According to ωB97M-V/SMD//B3LYP-D4, the first transition state in the aqueous oxidation of the Si-H bond of SiH2(SiH3)-H (a cluster model of silicon) by HO2⁻ (3 further explicit waters, etchant at 1 mol/L, multistep oxidation; at this point: Si-O forms) has a Si–H(leaving group) Wiberg bond index of 0.93, a central Si atomic charge (IAO) of 0.46 e, an IAO atomic charge on the departing H atom of -0.16 e and a Wiberg bond order (WBO) of the forming silicon–oxygen bond of 0.18.